With MACE-MPA-0 (machine-learned potential), we obtain for a neutral Sc vacancy in YSc2Pt9 (P4/mmm) (24-atom cell, from the pure elements) an E_f of 5.05 eV.
With MS0, we obtain for a neutral missing Ti atom (v_{Ti}) in TiSi2NbC4 (P3m1, #156) (32-site supercell, all Δμ = 0 relative to the elemental phases) (remark: doubtful: it includes the strain energy of another functional's geometry) an E_f of 6.09 eV.
Calculations on a neutral missing Pd atom (v_{Pd}) (site 3 of 5) in Y3TaPd12 (P4/mmm, #123) (32-site supercell, all Δμ = 0 relative to the elemental phases) with r2SCAN+SOC (remark: doubtful: it includes the strain energy of another functional's geometry) yield an E_f of 1.84 eV.
Calculations on a neutral Ru interstitial in Y6RuSb2 (P-62m) (27-atom cell, from the pure elements) with r2SCAN+SOC (remark: doubtful: it includes the strain energy of another functional's geometry) yield an E_f of 0.38 eV.
With PBEsol, we obtain for a neutral V vacancy in SrAgVTe3 (P21/m) (24-atom cell, from the pure elements) an E_f of 1.30 eV.
With PET-OMAD-S (machine-learned potential), we obtain for a neutral Pt interstitial in ScPtZn (Cmcm) (36-atom cell, from the pure elements) an E_f of 0.70 eV.
With MACE-MPA-0 (machine-learned potential), we obtain for a neutral missing Si atom (v_{Si}) in Ba2Au3Si (Pmm2, #25) (24-site supercell, all Δμ = 0 relative to the elemental phases) an E_f of 0.61 eV.
Calculations on neutral antisite Al on the Pt sublattice (Al_{Pt}) in RuCo2PtAl4 (R-3m, #166) (32-site supercell, all Δμ = 0 relative to the elemental phases) with r2SCAN yield an E_f of 2.37 eV.